We ran rev-vdW-DF2 on POI2Br (space group C2/m) and found that its density is 3.81 g/cm³ and its energy above competing phases is 80 meV/atom.